Computed values

crystal & space group & system & theory & remark & result \\
\hline
ordered Ba$_{0.5}$Sr$_{1.5}$Cu & C2/m & - & GGA-PBEsol & - & mean density of states in a window of roughly ±0.4 eV centred on E$_{F}$ 0.879 states/eV per atom \\
Y$_{2}$Sc$_{4}$O$_{9}$ & Cm & O-site S (SO) (site 7 of 9), doped with 11.1% sulfur & HSE12s & - & computed largest gap near E$_{F}$ 3.270 eV; computed HOMO-LUMO gap 3.270 eV \\
FeB$_{4}$ & P6$_{3}$/mmc & - & PBEsol+DMFT & - & max. long-lived d moment (PM state) 0.353 μ_B; maximum instantaneous local moment of a d shell 1.700 μ_B \\
Fe$_{13}$Ge$_{3}$ & Pm$\bar{3}$m & - & r²SCAN & - & atomic volume 12.0 A^3/atom \\
IrNi$_{3}$Se$_{8}$ & - & neutral Ni-site vacancy (VNi) in a sheet, cell size N$_{atoms}$ = 36 & HSE & - & workfunction 5.39 eV \\
KNCO & R3m & (11-20) surface, 8.3 Å film & BLYP & - & valence band maximum below the vacuum level 5.37 eV \\
InMnI$_{3}$ & C2/m & (110) facet, d$_{slab}$ = 8.5 Å & HSE12 & not the ground state & net magnetization 1.00 μB/atom \\
VRu2Zn & Fm-3m & (110) surface, 8.4 Å film & r²SCAN & - & γ$_{surf}$ 2.42 J m⁻² \\